DFT results

Crystal; Space group; System; Theory; Remark; Result
CaAuAs; Cmcm, orthorhombic; -; DFT (PBEsol); -; highest phonon frequency at q = 0 for the cell used in the calculation 217.9 1/cm
GaAlBiSb; Cc, monoclinic; -; r2SCAN meta-GGA; -; "highest phonon frequency at q = 0 for the cell used in the calculation 308.6 1/cm; excess enthalpy over a mechanical mixture of I-42d GaAlBi₂ and I-42d GaAlSb₂ 4.089 meV per atom"
ordered Sr₀.₇₅Ca₁.₂₅As; C2, monoclinic; -; r2SCAN meta-GGA; -; "highest phonon frequency at q = 0 for the cell used in the calculation 226.0 1/cm; excess enthalpy over a mechanical mixture of I4/mmm Sr₂As and I4/mmm Ca₂As 44.79 meV per atom"
HfV₃Pt₄; I4mm, tetragonal; -; PET-OMAD-S (machine-learned potential); -; highest phonon frequency at q = 0 for the cell used in the calculation 261.5 1/cm
Hg₂MnZnS₂Se₂; P1, triclinic; +3% biaxial strain parallel to (001); MACE-MPA-0 (machine-learned potential); -; "highest phonon frequency at q = 0 for the cell used in the calculation 253.1 1/cm; strain energy 10.86 meV per atom; average in-plane stress (tensile positive) 2.192 GPa"
Sc2BiSb5S12; P1; -; DFT (PBEsol); -; "highest phonon frequency at q = 0 for the cell used in the calculation 355.2 1/cm; excess enthalpy over a mechanical mixture of R-3 ScBi₃S₆ and R-3 ScSb₃S₆ 1.864 meV per atom"
Hf₂Ti₂N₄SO; Amm2, orthorhombic; -; SevenNet-0 (machine-learned potential); -; highest phonon frequency at q = 0 for the cell used in the calculation 769.7 1/cm
Rb₂PbBrI₃; Immm, orthorhombic; -; PET-MAD-S 1.6 (machine-learned potential); -; highest phonon frequency at q = 0 for the cell used in the calculation 113.0 1/cm
Ir₃RhP₄S₄; R3, rhombohedral; -; HSE06 hybrid DFT; -; "highest phonon frequency at q = 0 for the cell used in the calculation 492.7 1/cm; excess enthalpy over a mechanical mixture of P213 IrPS and P213 RhPS -0.427 meV per atom"
ordered Sn₀.₁₂₅Ge₀.₁₂₅Si₀.₇₅; Pm, monoclinic; -; DFT-LDA; -; highest phonon frequency at q = 0 for the cell used in the calculation 506.7 1/cm
AgGaSTe; I2₁2₁2₁, orthorhombic; -; r2SCAN meta-GGA; -; highest phonon frequency at q = 0 for the cell used in the calculation 322.3 1/cm
silver nickelate; C2/m, monoclinic; -; SevenNet-l3i5 (machine-learned potential); doubtful: it relaxed to a cell whose proportions differ from the given one's by over 8%; highest phonon frequency at q = 0 for the cell used in the calculation 377.6 1/cm
BaSr2S3; P-3m1; -; PET-MAD-S 1.6 (machine-learned potential); -; highest phonon frequency at q = 0 for the cell used in the calculation 266.4 1/cm
YInSe2; R-3m; -; SOGGA; -; highest phonon frequency at q = 0 for the cell used in the calculation 205.5 1/cm
Hf₃S₅Te; R3, rhombohedral; -; HSE06+D3; -; highest phonon frequency at q = 0 for the cell used in the calculation 321.9 1/cm
Sn4Se7S; R3m; -; r²SCAN+rVV10; -; "highest phonon frequency at q = 0 for the cell used in the calculation 288.4 1/cm; excess enthalpy over a mechanical mixture of R-3m SnSe₂ and R-3m SnS₂ 3.204 meV per atom"